[DFT (r2SCAN)] trigonal CsRbLiInH6 (P3m1, #156), ε_biax = +0.8% in the (0001) plane: frequency of the lowest Γ-point optical mode (negative values denote imaginary frequencies) = 43.34 cm-1, mean high-frequency relative permittivity = 3.261, directionally averaged long-wavelength refractive index = 1.806, birefringence n∥ − n⊥ relative to the optic axis = 0.058
[DFT-PBEsol] tetragonal K4GaBr5 (I4, #79), (001) in-plane biaxial strain of +3%, no out-of-plane cell relaxation: frequency of the lowest Γ-point optical mode (negative values denote imaginary frequencies) = 28.56 cm-1, mean high-frequency relative permittivity = 3.012, directionally averaged long-wavelength refractive index = 1.736, birefringence n∥ − n⊥ relative to the optic axis = 0.031